First-principles data

| compound | functional | remark | thermochemical threshold E$_{th}$(0 K) [eV] |
|---|---|---|---|
| the gas-phase dissociative ionization e⁻ + GaH2(NHtBu) → GaH2⁺ + NHtBu + 2 e⁻ | ωB97M-V//ωB97X-D3(BJ) | not checked against measurements | 10.66 |
| gas-phase electron-impact dissociative ionization AsH$_2$(NH$_2$) + e⁻ → H⁺ + AsH(NH$_2$) + 2e⁻ | CCSD(T)//ωB97X-D3(BJ) | not checked against measurements | 16.50 |
| gas-phase dissociative electron attachment e⁻ + PCl2(NHtBu) → PCl2 + NHtBu⁻ | PBE0-D3(BJ)//ωB97X-D3(BJ) | not checked against measurements | 2.57 |
| gas-phase DEA reaction AsF$_2$Br + e⁻ → AsFBr + F⁻ | r²SCAN-D4//ωB97X-D3(BJ) | not checked against measurements | 1.39 |